Calculated properties

DFT (r2SCAN) predicts that the CsCl-type NiAl(110) / about 10 Å of melt-quenched Ta2N / CsCl-type NiAl(110) junction (the lowest in energy of 3 small samples, listed from the bottom up, close-packed rows parallel) (remark: this method missed its lab check; a learned potential made the glass; the film is partly ordered) has a W_sep (rigid) at the weakest rigid cut of 3.29 J/m², a relaxed W_sep, weakest rigid-cut plane of 2.47 J/m², a rigid work of separation (between the lower NiAl and the Ta2N) of 3.95 J/m² and a rigid work of separation (between the Ta2N and the upper NiAl) of 3.29 J/m².
DFT (r2SCAN) predicts that the CsCl-type RuAl(110) / about 10 Å of melt-quenched W2C / CsCl-type RuAl(110) junction (mean of 3 small samples, listed from the bottom up, close-packed rows parallel) (remark: this method missed its lab check; a learned potential made the glass; it has moments that may be an artifact) has a W_sep (rigid) at the weakest rigid cut of 4.55 J/m² and a relaxed W_sep, weakest rigid-cut plane of 4.39 J/m².